Calculated properties

Calculations on W₄Pt₅Cu (P4/mmm, tetragonal) with EAM (force field) yield a volume per atom of 15.9 Å^3/atom. With PBEsol, we obtain for BaMgAgGa (R3m, rhombohedral) a lowest zone-center optical phonon frequency (negative if imaginary) of 61.56 1/cm. Calculations on In₂Al₂BAs₅ (R3m, rhombohedral) with PBEsol yield a volume per atom of 23.1 Å^3/atom. Calculations on Ba₂NiCu (R3m, rhombohedral) with SOGGA yield a DOS within ~0.2 eV of EF of 1.010 states/eV per atom and an avg. Fermi velocity vF of 2.670 10⁵ m/s.